Computed values

halite-type AlN with boron replacing 16.7% of the host cations, zero external stress, random alloy modelled by one Al$_{40}$B$_{8}$N$_{48}$ SQS | LDA (remark: the same calculation in r2SCAN+rVV10 missed its lab check) | E − E$_{wz}$ 337.8 meV per formula unit
ZrO$_{2}$ (zirconia) [No. 137], Mg$_{i}$ | DD-RSH-CAM (remark: a lower state may be missing; a further charge may be stable; this method missed its lab check) | highest stable charge state 2 e | minimum stable charge state 0.00 e
alpha-quartz SiO2 [P3221], Zr on Si's site next to a vacancy of Si, charge -1, spin 1/2, about C1 symmetry, nucleus: O with 1 O at 1.32 Å and 1 Zr at 2.42 Å, part of the defect and with the most spin | r2SCAN on HSE06 geometries (remark: in a test radical the isotropic part was over 25% off the all-electron value) | ¹⁷O isotropic hyperfine coupling constant -86.3 MHz | anisotropic part b of the ¹⁷O hyperfine interaction (A∥ = a$_{iso}$ + 2b) -111 MHz
Si0.5Ge0.5(100)-(2×1), with one H on each dimer atom, SiH2Cl2 adsorbed, 1.22 nm² cell | r2SCAN+rVV10 (remark: one random arrangement of the alloy) | shortest adsorbate–surface Si–H distance (Si of the adsorbate, H of the surface) 2.95 Å
gas-phase dissociation Ni(vtms)(CO)2 → Ni(vtms)(CO) + CO, vtms: vinyltrimethylsilane | ωB97M-V//ωB97X-D3(BJ) (remark: not checked against measurements) | D_0 1.45 eV
reaction Al(C2H5)(acac)* → Al(acac)* + C2H5* on Al/Sc-terminated Al3Sc(111), acac: acetylacetonate | rev-vdW-DF2 (remark: this method missed its lab check) | reaction barrier measured from the adsorbed reactant 0.99 eV
W [Im-3m], under a constant hydrostatic pressure of 8 GPa, in tension along [100], other stresses relaxed, stress and strain counted from the hydrostatic state | RPBE (remark: not checked against measurements) | ideal tensile strength (first maximum of the true stress) 29.5 GPa | critical engineering strain ε$_{c}$ at peak tensile stress 15 %
gas-phase reaction Ru(chd)(CO)2 + Si(OH)(NH2)3 → RuH(OSi(NH2)3)(chd)(CO)2, second reactant: a molecular model of a silanol on nitride; surface modeled: silicon nitride; chd: 1,3-cyclohexadiene | ωB97X-D3(BJ) (remark: the new group bends back onto the metal, which a surface may not allow) | molar reaction entropy Δ$_{r}$S at T = 298 K and p = 1 bar -199.6 J/(mol K) | zero-point energy correction to the reaction enthalpy 2.5 kJ/mol